formula & space group & case & theory & result \\
\hline
rhombohedral Ga$_{2}$CO & R3m, #160 & - & PBEsol & a 3.292 angstrom; c-axis length 15.77 angstrom; ρ$_{calc}$ 5.637 g cm⁻³; mean distance to the closest neighbouring atom 1.965 angstrom; shortest interatomic contact 1.929 angstrom \\
SnSeO$_{4}$ & - & freestanding sheet & PBE0@PBE & calculated E$_{gap}$ 5.49 eV \\
zinc-blende ZnS(110) & F$\bar{4}$3m, #216 & d$_{slab}$ = 9.5 Å & PBEsol & specific surface energy 0.54 J m⁻² \\
cubic KCsO(110) & F$\bar{4}$3m, #216 & d$_{slab}$ = 7.0 Å & MACE-MPA-0 (machine-learned potential) & specific surface energy 0.18 J m⁻² \\